{"compound": "bixbyite In2O3", "space_group": "Ia-3, No. 206", "system": "substitutional Pd impurity at the In site, charge 0, spin 1/2, on the In site with 6 O at a mean 2.18 Å, about Ci symmetry, nucleus: In with 6 O at 2.12 to 2.23 Å, 3.81 Å from the atom with the most spin, mean of 2 alike", "method": "r2SCAN on HSE06 geometries", "remark": "the isotropic part lacks core polarization", "¹¹⁵In isotropic hyperfine constant [MHz]": 11.6, "axial component of the ¹¹⁵In hyperfine tensor, (A∥ − a_iso)/2 [MHz]": 0.36}
{"compound": "zinc-blende InP", "space_group": "F-43m", "system": "Pt on In's site, charge +1, spin 1, about Cs symmetry, nucleus: In with 4 P at 2.55 to 2.59 Å, 4.18 Å from the atom with the most spin, mean of 2 alike", "method": "r2SCAN on HSE06 geometries", "remark": "the ground state is unsure; the isotropic part lacks core polarization; in a test radical the isotropic part was over 25% off the all-electron value", "¹¹⁵In isotropic hyperfine constant [MHz]": 25.2, "axial component of the ¹¹⁵In hyperfine tensor, (A∥ − a_iso)/2 [MHz]": 5.76}